First-principles data

Zr2TaRu5B2 (P4/mbm) by r2SCAN meta-GGA => mean Bader basin volume (Zr) 12.4 Å³, mean Bader basin volume (Ta) 13.1 Å³, mean Bader basin volume (Ru) 16.8 Å³, mean Bader basin volume (B) 8.0 Å³
monoclinic TeBrO₃F₅ (P2₁/c) by r2SCAN+rVV10 => mean Bader basin volume (Te) 7.8 Å³, mean Bader basin volume (Br) 13.6 Å³, mean Bader basin volume (O) 15.3 Å³, mean Bader basin volume (F) 15.4 Å³
orthorhombic MnZn₅ (Cmmm) by r2SCAN meta-GGA => mean Bader basin volume (Mn) 12.8 Å³, mean Bader basin volume (Zn) 14.2 Å³
tetragonal V₄Pd₅ (I4/mmm) by r2SCAN meta-GGA => mean Bader basin volume (V) 11.6 Å³, mean Bader basin volume (Pd) 16.7 Å³